r2SCAN-D4//ωB97X-D3(BJ) run on reactant complex of the gas-phase ligand exchange WOCl4 + SiH3N(CH3)2 → WO(N(CH3)2)Cl3 + SiH3Cl, calculated as a singlet (remark: not checked against measurements) finished: ΔH_298 with respect to the isolated reactants = -51.6 kJ/mol
r2SCAN-D4//ωB97X-D3(BJ) run on the product complex of the gas-phase abstraction GaF3 + H → GaF2 + HF, doublet (remark: not checked against measurements) finished: ΔH_298 with respect to the isolated reactants = -98.1 kJ/mol
r2SCAN-D4//ωB97X-D3(BJ) run on an intermediate of the gas-phase insertion MoOCl3 + SiCl2 → MoO(SiCl3)Cl2, doublet, with both the old and the new bonds (remark: not checked against measurements) finished: ΔH_298 with respect to the isolated reactants = -134.2 kJ/mol
ωB97M-V//ωB97X-D3(BJ) run on intermediate of the gas-phase reaction WCl5 + Si(OCH3)(OSiH3)3 → W(OSi(OSiH3)3)Cl4 + CH3Cl, doublet, whose only reacting bonds are the old W-Cl and the new W-O; second reactant: a molecular model of a methoxy group; surface modeled: silica (remark: not checked against measurements; strong spin-orbit coupling is left out) finished: ΔH_298 with respect to the isolated reactants = 69.5 kJ/mol
ωB97M-V//ωB97X-D3(BJ) run on reactant complex of the gas-phase ligand exchange Ir(EtCp)(chd) + AlH3 → IrH(chd) + AlH2(EtCp), singlet; chd: 1,3-cyclohexadiene (remark: not checked against measurements) finished: ΔH_298 with respect to the isolated reactants = -52.9 kJ/mol
PBE0-D3(BJ)//ωB97X-D3(BJ) run on reactant complex (RC) of HfCl4(g) + Si(OCH3)(OSiH3)3(g) → Hf(OSi(OSiH3)3)Cl3(g) + CH3Cl(g), singlet; second reactant: a molecular model of a methoxy group; surface modeled: silica (remark: not checked against measurements) finished: ΔH_298 with respect to the isolated reactants = -89.5 kJ/mol
ωB97M-V//ωB97X-D3(BJ) run on intermediate minimum on the potential energy surface for the gas-phase ligand exchange NbF5 + AlH(CH3)2 → NbHF4 + Al(CH3)2F, singlet, with both the reactant and the product bonds (remark: not checked against measurements) finished: ΔH_298 with respect to the isolated reactants = -133.6 kJ/mol
ωB97M-V//ωB97X-D3(BJ) run on reactant complex of the gas-phase protolysis Ir(MeCp)(chd) + HCl → Ir(chd)Cl + MeCpH, singlet; MeCpH: 1-methylcyclopentadiene, chd: 1,3-cyclohexadiene (remark: not checked against measurements) finished: ΔH_298 with respect to the isolated reactants = -25.5 kJ/mol
PW6B95-D3(BJ)//ωB97X-D3(BJ) run on reactant complex of the gas-phase oxidative addition RhCp + SiH2Cl2 → RhH(SiHCl2)Cp, spin multiplicity 3 (remark: not checked against measurements) finished: ΔH_298 with respect to the isolated reactants = -71.0 kJ/mol
ωB97M-V//ωB97X-D3(BJ) run on intermediate of the gas-phase reaction MoCl5 + Si(NH2)3 → MoCl4 + SiCl(NH2)3, triplet, with both the old and the new bonds, off the path; second reactant: a molecular model of a K centre, which is a threefold Si with an unpaired electron; surface modeled: silicon nitride (remark: not checked against measurements) finished: ΔH_298 with respect to the isolated reactants = -326.9 kJ/mol
ωB97M-V//ωB97X-D3(BJ) run on intermediate minimum on the potential energy surface for the gas-phase ligand exchange VOCl3 + BH3 → VH(O)Cl2 + BH2Cl, singlet, with both the reactant and the product bonds (remark: not checked against measurements) finished: ΔH_298 with respect to the isolated reactants = -48.5 kJ/mol
r2SCAN-D4//ωB97X-D3(BJ) run on pre-reactive complex in the gas-phase reaction of RhCl(CO)2 with HN(CH3)2 forming Rh(N(CH3)2)(CO)2 and HCl, calculated as a singlet (remark: not checked against measurements) finished: ΔH_298 with respect to the isolated reactants = -173.4 kJ/mol
r2SCAN-D4//ωB97X-D3(BJ) run on reactant complex for WCl5 + cyclo[OSiH2OSiH2OSiH2] → W(OSiH2OSiH2OSiH2Cl)Cl4 in the gas phase, doublet; second reactant: a molecular model of a siloxane ring of three Si; surface modeled: silica (remark: not checked against measurements; strong spin-orbit coupling is left out) finished: ΔH_298 with respect to the isolated reactants = -42.2 kJ/mol
PBE0-D3(BJ)//ωB97X-D3(BJ) run on ReF5···SiH3F product complex formed by gas-phase abstraction from ReF6 by SiH3, spin multiplicity 3 (remark: not checked against measurements; strong spin-orbit coupling is left out) finished: ΔH_298 with respect to the isolated reactants = -290.6 kJ/mol
r2SCAN-D4//ωB97X-D3(BJ) run on entrance-channel complex of the gas-phase WCl5 + Si(NH2)4 → W(NH2)Cl4 + SiCl(NH2)3 reaction, doublet; second reactant: a molecular model of an amino group; surface modeled: silicon nitride (remark: not checked against measurements; strong spin-orbit coupling is left out) finished: ΔH_298 with respect to the isolated reactants = -120.3 kJ/mol
PBE0-D3(BJ)//ωB97X-D3(BJ) run on prereaction complex for the ligand exchange SnCl4(g) + SiH3N(CH3)2(g) → Sn(N(CH3)2)Cl3(g) + SiH3Cl(g), calculated as a singlet (remark: not checked against measurements) finished: ΔH_298 with respect to the isolated reactants = -44.6 kJ/mol
PBE0-D3(BJ)//ωB97X-D3(BJ) run on an intermediate of the gas-phase ligand exchange AlF3 + BCl3 → AlClF2 + BCl2F, singlet, with both the old and the new bonds (remark: not checked against measurements) finished: ΔH_298 with respect to the isolated reactants = -70.1 kJ/mol
PW6B95-D3(BJ)//ωB97X-D3(BJ) run on reactant complex of the gas-phase ligand exchange RhCp(CO)2 + AlCl3 → RhCl(CO)2 + AlCpCl2, calculated as a singlet (remark: not checked against measurements) finished: ΔH_298 with respect to the isolated reactants = -108.7 kJ/mol
r2SCAN-D4//ωB97X-D3(BJ) run on pre-reaction complex of the gas-phase ligand exchange MoO2F2 + Al(C2H5)3 → MoO2(C2H5)F + Al(C2H5)2F, calculated as a singlet (remark: not checked against measurements) finished: ΔH_298 with respect to the isolated reactants = -65.1 kJ/mol
ωB97M-V//ωB97X-D3(BJ) (ωB97X-V for some structures) run on product complex (PC) of MoCl5(g) + Si(NH2)3(g) → MoCl4(g) + SiCl(NH2)3(g), triplet; second reactant: a molecular model of a K centre, which is a threefold Si with an unpaired electron; surface modeled: silicon nitride (remark: not checked against measurements) finished: ΔH_298 with respect to the isolated reactants = -478.7 kJ/mol
PW6B95-D3(BJ)//ωB97X-D3(BJ) run on intermediate minimum on the potential energy surface for the gas-phase ligand exchange MoF6 + BCl3 → MoClF5 + BCl2F, singlet, with both the reactant and the product bonds (remark: not checked against measurements) finished: ΔH_298 with respect to the isolated reactants = 37.0 kJ/mol
PBE0-D3(BJ)//ωB97X-D3(BJ) run on reactant complex of the gas-phase abstraction Ir(MeCp)(chd) + NH2 → Ir(cyclo[CH2CHCHCHCHCH])(MeCp) + NH3, doublet; chd: 1,3-cyclohexadiene (remark: not checked against measurements) finished: ΔH_298 with respect to the isolated reactants = -85.1 kJ/mol
PW6B95-D3(BJ)//ωB97X-D3(BJ) run on intermediate minimum on the potential energy surface for the gas-phase ligand exchange NbCl5 + AlH3 → NbHCl4 + AlH2Cl, singlet, with both the reactant and the product bonds (remark: not checked against measurements) finished: ΔH_298 with respect to the isolated reactants = -133.7 kJ/mol
PBE0-D3(BJ)//ωB97X-D3(BJ) run on the reactant complex of the gas-phase reaction Mo(cyclo[CH2CHCHCHCHCHCH])(CO)2 + Si(NH2)4 → MoH(cyclo[CH2CHCHCHCHCHCH])(NHSi(NH2)3)(CO)2, singlet; second reactant: a molecular model of an amino group; surface modeled: silicon nitride (remark: not checked against measurements) finished: ΔH_298 with respect to the isolated reactants = -130.8 kJ/mol
PW6B95-D3(BJ)//ωB97X-D3(BJ) run on product complex of the gas-phase reaction Ru(C6H6)(chd) + Si(O)(OSiH3)3 → Ru(cyclo[CH2CHCHCHCHCH])(C6H6) + Si(OH)(OSiH3)3, doublet; second reactant: a molecular model of a non-bridging oxygen, which is an Si-O radical; surface modeled: silica; chd: 1,3-cyclohexadiene (remark: not checked against measurements) finished: ΔH_298 with respect to the isolated reactants = -204.7 kJ/mol
ωB97M-V//ωB97X-D3(BJ) run on intermediate minimum on the potential energy surface for the gas-phase ligand exchange TiI4 + BH3 → TiHI3 + BH2I, singlet, with both the reactant and the product bonds (remark: not checked against measurements) finished: ΔH_298 with respect to the isolated reactants = -69.1 kJ/mol
PBE0-D3(BJ)//ωB97X-D3(BJ) run on product complex of the gas-phase protolysis MoH2Cp2 + N2H4 → MoH2(NH2NH)Cp + CpH, calculated as a singlet (remark: not checked against measurements) finished: ΔH_298 with respect to the isolated reactants = 92.1 kJ/mol
ωB97M-V//ωB97X-D3(BJ) run on reactant complex (RC) for the abstraction AlH(CH3)2(g) + Cl(g) → AlH(CH2)(CH3)(g) + HCl(g), calculated as a doublet (remark: not checked against measurements) finished: ΔH_298 with respect to the isolated reactants = -191.1 kJ/mol
ωB97M-V//ωB97X-D3(BJ) run on reactant complex of the gas-phase oxidative addition Rh(acac)(CO) + SiH2Cl2 → Rh(SiH2Cl)(acac)Cl(CO), singlet; acac: acetylacetonate (remark: not checked against measurements) finished: ΔH_298 with respect to the isolated reactants = -85.1 kJ/mol
ωB97M-V//ωB97X-D3(BJ) run on product-side complex on the gas-phase ligand-exchange pathway from AlF3 + Al(CH3)3 to Al(CH3)F2 + Al(CH3)2F, calculated as a singlet (remark: not checked against measurements) finished: ΔH_298 with respect to the isolated reactants = -228.8 kJ/mol
PBE0-D3(BJ)//ωB97X-D3(BJ) run on reactant complex of the gas-phase abstraction Ru(C2H5)Cp(CO)2 + OH → Ru(CH3CH)Cp(CO)2 + H2O, calculated as a doublet (remark: not checked against measurements) finished: ΔH_298 with respect to the isolated reactants = -12.4 kJ/mol
PW6B95-D3(BJ)//ωB97X-D3(BJ) run on the reactant complex of the gas-phase abstraction Ir(MeCp)(cod) + H → Ir(cyclo[CH2CH2CHCHCH2CHCHCH])(MeCp) + H2, doublet; cod: 1,5-cyclooctadiene (remark: not checked against measurements) finished: ΔH_298 with respect to the isolated reactants = -0.6 kJ/mol